DFT results

At the rev-vdW-DF2//r2SCAN+rVV10 level, a neutral Zn atom on Ga's site in H-covered GaN(000-1) (H on three top atoms in four, 1.05 nm² cell) (remark: r2SCAN+rVV10 missed its lab check; may include the trapping of the dopant's carrier; the polar slab has an unscreened field) shows a segregation energy from the sixth atomic layer to the second atomic layer (negative if favourable) of -0.28 eV and a segregation energy from the sixth atomic layer to the fourth atomic layer (negative if favourable) of 0.01 eV.
At the HSE06-D3(BJ)//r2SCAN+rVV10 level, a neutral Sb atom on N's site in H-covered AlN(0001) surface (H on three top atoms in four, 1.00 nm² cell) (remark: r2SCAN+rVV10 missed its lab check; includes a rearrangement of the surface; other bonds change too) shows a segregation energy from the sixth atomic layer to the second atomic layer (negative if favourable) of -5.76 eV.